compound; space group; system; method; result
Hf2InLiO6; #146; [0001] axis strained uniaxially by +2%; PBEsol; "energy relative to the unstrained cell 1.982 meV/atom; uniaxial stress, positive in tension 2.898 GPa"
CaCu5-type LaCo5; P6/mmm; +0.8% biaxial strain in the (11-20) plane; PET-OMat-S (machine-learned potential); "energy relative to the unstrained cell 0.266 meV/atom; mean in-plane stress, positive in tension 0.171 GPa"
CdO2Zn; #156; -1.5% (0001) biaxial strain; SevenNet-l3i5 (machine-learned potential); "energy relative to the unstrained cell 2.795 meV/atom; mean in-plane stress, positive in tension -2.064 GPa"
GaInSe2; #160; -2.4% equibiaxial strain in (0001), other strain components zero; PBE+D3(BJ); "energy relative to the unstrained cell 10.25 meV/atom; mean in-plane stress, positive in tension -2.616 GPa"